| crystal | space group | method | result |
|---|---|---|---|
| C7H8MnN4O3 | P-1 | r²SCAN+rVV10 | layer electron affinity 2.12 eV; layer net moment 0.00 μB per formula unit; layer thickness between outermost nuclei 5.53 Å; layer spacing in the crystal 6.08 Å; shortest contact between layers 1.87 Å |
| CdI2 (cadmium iodide) | R-3m | r²SCAN+rVV10 | layer electron affinity 3.72 eV; layer thickness between outermost nuclei 3.44 Å; layer strain when freed 0.0 %; layer spacing in the crystal 6.89 Å; shortest contact between layers 4.24 Å |
| In2Se3 (indium(III) selenide) | P-3m1 | r²SCAN+rVV10 | layer electron affinity 5.76 eV; layer thickness between outermost nuclei 6.39 Å; layer strain when freed -0.2 %; layer spacing in the crystal 9.55 Å; shortest contact between layers 3.91 Å |
| BaSn2O4H2 | P21/m | r²SCAN+rVV10 | layer electron affinity 2.49 eV; layer thickness between outermost nuclei 5.82 Å; layer spacing in the crystal 7.13 Å; shortest contact between layers 2.87 Å |
| WFeCl5 | C2/c | r²SCAN+U+rVV10 | layer electron affinity 3.93 eV; layer thickness between outermost nuclei 2.90 Å; layer strain when freed 0.0 %; layer spacing in the crystal 5.82 Å; shortest contact between layers 3.62 Å |
| Ca2SI2 | R-3m | r²SCAN+rVV10 | layer electron affinity 3.65 eV; layer thickness between outermost nuclei 6.93 Å; layer strain when freed 0.0 %; layer spacing in the crystal 10.40 Å; shortest contact between layers 4.25 Å |
| C14H16CuN2O6 | P21/c | r²SCAN+rVV10 | layer electron affinity 3.05 eV; layer thickness between outermost nuclei 6.95 Å; layer spacing in the crystal 5.77 Å; shortest contact between layers 1.82 Å |
| In2CdI2Cl2 | C2/m | r²SCAN+rVV10 | layer electron affinity 3.10 eV; layer thickness between outermost nuclei 4.11 Å; layer spacing in the crystal 7.05 Å; shortest contact between layers 3.53 Å |
| PtZnCl6 | C2 | r²SCAN+rVV10 | layer electron affinity 5.32 eV; layer thickness between outermost nuclei 2.69 Å; layer spacing in the crystal 5.73 Å; shortest contact between layers 3.60 Å |
| PdTeBr2 | P-1 | r²SCAN+rVV10 | layer electron affinity 5.36 eV; layer thickness between outermost nuclei 6.82 Å; layer spacing in the crystal 7.81 Å; shortest contact between layers 3.50 Å |
| C26H26Cu2N8O8 | P-1 | r²SCAN+rVV10 | layer electron affinity 3.08 eV; layer thickness between outermost nuclei 8.37 Å; layer spacing in the crystal 6.16 Å; shortest contact between layers 2.16 Å |
| UHSe2 | R3m | r²SCAN+rVV10 | layer electron affinity 5.71 eV; layer net moment 1 μB per formula unit; layer thickness between outermost nuclei 3.53 Å; layer strain when freed 0.0 %; layer spacing in the crystal 6.60 Å; shortest contact between layers 3.77 Å |
| AgPb4O4Cl | P4/n | r²SCAN+rVV10 | layer electron affinity 2.68 eV; layer thickness between outermost nuclei 5.73 Å; layer strain when freed -0.7 %; layer spacing in the crystal 6.25 Å; shortest contact between layers 3.29 Å |
| Hg2MoO4 (mercurous molybdate) | P21/c | r²SCAN+rVV10 | layer electron affinity 4.17 eV; layer thickness between outermost nuclei 2.95 Å; layer spacing in the crystal 3.34 Å; shortest contact between layers 2.62 Å |
| Mn(H2PO4)2·2H2O | P21/c | r²SCAN+U+rVV10 | layer electron affinity 1.17 eV; layer thickness between outermost nuclei 5.20 Å; layer spacing in the crystal 4.34 Å; shortest contact between layers 1.63 Å |
| MnTi2S6 | C2/m | r²SCAN+rVV10 | layer electron affinity 5.73 eV; layer thickness between outermost nuclei 2.84 Å; layer strain when freed 0.0 %; layer spacing in the crystal 5.90 Å; shortest contact between layers 3.65 Å |
| PdMn2O6 | P-31m | r²SCAN+U+rVV10 | layer electron affinity 6.30 eV; layer thickness between outermost nuclei 1.93 Å; layer strain when freed -0.2 %; layer spacing in the crystal 4.37 Å; shortest contact between layers 2.90 Å |
| Ba3Bi2Te2S4 | R-3m | r²SCAN+rVV10 | layer electron affinity 4.54 eV; layer thickness between outermost nuclei 18.11 Å; layer strain when freed -0.2 %; layer spacing in the crystal 21.11 Å; shortest contact between layers 3.97 Å |
| NbTe2 (niobium ditelluride) | P-6m2 | r²SCAN+rVV10 | layer electron affinity 5.10 eV; layer net moment 1 μB per formula unit; layer thickness between outermost nuclei 3.66 Å; layer strain when freed -0.2 %; layer spacing in the crystal 6.93 Å; shortest contact between layers 3.91 Å |
| GeI2 | P63mc | r²SCAN+rVV10 | layer electron affinity 3.59 eV; layer thickness between outermost nuclei 3.50 Å; layer strain when freed 0.0 %; layer spacing in the crystal 6.92 Å; shortest contact between layers 4.20 Å |
| MnGeI4 | C2/m | r²SCAN+U+rVV10 | layer electron affinity 3.28 eV; layer thickness between outermost nuclei 3.44 Å; layer strain when freed 0.0 %; layer spacing in the crystal 6.86 Å; shortest contact between layers 4.17 Å |
| SrSHCl | C2/m | r²SCAN+rVV10 | layer electron affinity 1.35 eV; layer thickness between outermost nuclei 5.40 Å; layer spacing in the crystal 5.76 Å; shortest contact between layers 2.30 Å |
| P2Te4O13 | P21/c | r²SCAN+rVV10 | layer electron affinity 4.96 eV; layer thickness between outermost nuclei 12.93 Å; layer spacing in the crystal 9.57 Å; shortest contact between layers 2.59 Å |
| WRbOBr4 | C2/m | r²SCAN+U+rVV10 | layer electron affinity 5.60 eV; layer thickness between outermost nuclei 3.64 Å; layer spacing in the crystal 6.30 Å; shortest contact between layers 3.71 Å |